gaseous Cr(C2Me2)(CO)4⁺, doublet, cation of: (2-butyne)tetracarbonylchromium
functional: ωB97M-V//ωB97X-D3(BJ)
ΔEel(doublet → quartet): 0.24 eV

gaseous Ni(OH)(dmamp)⁺, doublet, cation of: (1-dimethylamino-2-methyl-2-propoxo)(hydroxo)nickel
functional: PBE0-D3(BJ)//ωB97X-D3(BJ)
ΔEel(doublet → quartet): 0.52 eV